Simulation summary

When a surface Hf atom (bonded to 6 O, and to O of the adsorbate; 1.8 Å below the adsorbate-free surface's top heavy atom) beside the adsorbed product of the step O-H* + O-Hf(OMe)3* → (O)2Hf(OMe)2* + MeOH (earlier: Hf(OMe)4 monomer binds at O-H and loses OMe as MeOH) on hydroxylated (-111) face of monoclinic-phase HfO₂ bearing 2.3 terminal and 2.3 bridging OH groups per square nanometer (coverage 0.76 per nm²) is calculated with PBEsol ΔSCF on r²SCAN+rVV10 geometries (remark: its lab check passed, but had no case like this; the product may have lower forms; less sure for a transition metal in a compound), the core-level Hf 4f7/2 binding-energy shift (relative to the substrate's own line) is 0.05 eV.